Task: estimate the band alignment (HSE06, as a correction to r2SCAN+rVV10) result for the (110) surface of TiO2 [I-42d] (against: Si).
Answer: ΔEc vs Si (HSE06) 1.45 eV, VBO relative to Si (HSE06, positive for a VBM below that of Si) 2.46 eV and HSE06 limiting injection barrier from Si 1.45 eV

Q: What does PBE give for a (110)-oriented α-aluminum surface?
A: The surface energy per unit area is 1.01 J m⁻².
In experiments on Al (Fm-3m), the mean surface energy is 0.98 J/m² (crystal-vapor).